Relaxed structures from a DFT study of Ru(Me-amd)2(CO)2 adsorbed on Ru(10-15) precovered with 5.9 NH per nm²

They can include metastable forms and reference structures, such as a clean host or a free molecule. Learned potentials proposed many of the starting structures, and made any amorphous part.

A slab (H10N10Ru100), relaxed in rev-vdW-DF2 with the first 50 atoms held:
120
Lattice="14.2115 0 0 -6.4626 11.9131 0 0 0 30" pbc="T T F"
Ru 7.378 0.919 6
Ru 6.086 3.301 6
Ru 4.793 5.684 6
Ru 3.501 8.067 6
Ru 2.208 10.449 6
Ru 0.273 0.148 6.134
Ru -1.02 2.53 6.134
Ru -2.312 4.913 6.134
Ru -3.605 7.296 6.134
Ru -4.897 9.678 6.134
Ru 4.793 1.058 6.803
Ru 3.501 3.441 6.803
Ru 2.208 5.824 6.803
Ru 0.916 8.206 6.803
Ru -0.377 10.589 6.803
Ru 11.899 0.287 6.937
Ru 10.607 2.67 6.937
Ru 9.314 5.053 6.937
Ru 8.022 7.435 6.937
Ru 6.729 9.818 6.937
Ru 2.208 1.198 7.607
Ru 0.916 3.581 7.607
Ru -0.377 5.963 7.607
Ru -1.669 8.346 7.607
Ru -2.962 10.729 7.607
Ru 9.314 0.427 7.741
Ru 8.022 2.81 7.741
Ru 6.729 5.192 7.741
Ru 5.437 7.575 7.741
Ru 4.144 9.957 7.741
Ru -0.377 1.338 8.411
Ru -1.669 3.72 8.411
Ru -2.962 6.103 8.411
Ru -4.254 8.485 8.411
Ru -5.547 10.868 8.411
Ru 6.729 0.567 8.544
Ru 5.437 2.949 8.544
Ru 4.144 5.332 8.544
Ru 2.852 7.714 8.544
Ru 1.559 10.097 8.544
Ru 11.25 1.477 9.214
Ru 9.957 3.86 9.214
Ru 8.665 6.242 9.214
Ru 7.372 8.625 9.214
Ru 6.08 11.008 9.214
Ru 4.144 0.706 9.348
Ru 2.852 3.089 9.348
Ru 1.559 5.471 9.348
Ru 0.267 7.854 9.348
Ru -1.026 10.237 9.348
Ru 8.677 1.604 10.01
Ru 7.39 4.017 10.041
Ru 6.088 6.387 10.014
Ru 4.814 8.778 10.044
Ru 3.497 11.162 10.008
Ru 1.562 0.845 10.11
Ru 0.253 3.233 10.126
Ru -1.019 5.602 10.125
Ru -2.313 8.009 10.111
Ru -3.613 10.378 10.118
Ru 6.074 1.742 10.781
Ru 4.774 4.144 10.783
Ru 3.494 6.507 10.805
Ru 2.19 8.906 10.808
Ru 0.91 11.289 10.788
Ru 13.198 1.001 10.949
Ru 11.896 3.382 10.915
Ru 10.578 5.75 10.934
Ru 9.339 8.145 10.939
Ru 8.002 10.493 10.905
Ru 3.46 1.846 11.607
Ru 2.16 4.272 11.595
Ru 0.861 6.633 11.572
Ru -0.403 9.013 11.602
Ru -1.739 11.424 11.608
Ru 9.297 3.556 11.833
Ru 8.029 5.857 11.843
Ru 6.705 8.314 11.846
Ru 10.635 1.128 11.879
Ru 5.466 10.61 11.851
Ru 1.008 2.034 12.3
Ru -1.701 6.848 12.315
Ru -2.919 9.22 12.321
Ru -4.313 11.56 12.34
Ru -0.324 4.453 12.375
Ru 6.603 3.548 12.485
Ru 4.068 8.371 12.473
Ru 7.836 1.219 12.586
Ru 5.28 5.937 12.659
Ru 2.702 10.702 12.669
Ru 10.066 7.011 13.11
Ru 8.779 9.38 13.099
Ru 5.436 1.404 13.227
N 9.477 2.114 13.206
Ru 4.112 3.768 13.243
Ru 11.304 4.647 13.195
N 6.94 6.856 13.206
N 4.388 11.566 13.235
Ru 7.454 11.802 13.207
Ru 12.757 2.237 13.261
Ru 0.239 10.91 13.25
N 9.302 5.083 13.426
Ru 2.863 6.164 13.359
Ru 1.565 8.554 13.364
N 6.751 9.799 13.421
N -1.256 4.071 14.117
H 9.762 2.283 14.179
H 7.27 7.034 14.164
H 4.729 11.727 14.193
H 8.807 4.78 14.277
H 6.244 9.545 14.283
N 4.412 5.353 14.415
N 1.73 10.29 14.421
N 13.324 1.034 14.659
N 2.207 7.353 14.734
H -0.882 4.368 15.026
H 4.721 5.52 15.379
H 2.034 10.463 15.385
H -0.496 1.194 15.596
H 2.673 7.603 15.617
